First-principles data

C-type Y2O3, complex of a nitrogen dopant on an oxygen site and a nitrogen dopant on an oxygen site (NO–NO), charge +1, spin 1/2, about C2 symmetry, nucleus: Y with 5 O at 2.23 to 2.30 Å and 1 N at 2.46 Å, 2.46 Å from the atom with the most spin, mean of 4 alike by PBEsol on HSE06 geometries (remark: the isotropic part lacks core polarization) -> ⁸⁹Y Fermi contact coupling a_iso -23.3 MHz, Y-89 axial HFCC b (A∥ = a_iso + 2b) -2.66 MHz